CrB-type YGe (Cmcm), r2SCAN structure, axes c < a < b; HSE06 + Boltzmann transport with a constant mean free path (remark: not checked against measurements); transverse orbital magnetoresistance Δρ/ρ (averaged over three axes, with field times mean free path at 100 T nm) 0.68 %; transverse orbital magnetoresistance Δρ/ρ (averaged over three axes, with field times mean free path at 1000 T nm) 29 %; longitudinal orbital magnetoresistance Δρ/ρ (averaged over three axes, with field times mean free path at 100 T nm) 0.41 %; longitudinal orbital magnetoresistance Δρ/ρ (averaged over three axes, with field times mean free path at 1000 T nm) 18 %